{"formula": "crystalline Mo3ZrN4/a-ZrO2, interfacial oxygen 7 nm⁻²", "xc": "r2SCAN with HSE06 band edges", "remark": "a learned potential made the glass; doubtful", "barrier height Φ_Bp [eV]": 4.057}
{"formula": "cubic YPd3 (110) on trigonal CaMg2N2 (10-11)", "xc": "r2SCAN+rVV10", "remark": "this method failed a lab check: work of separation", "separation work [J m-2]": 1.61}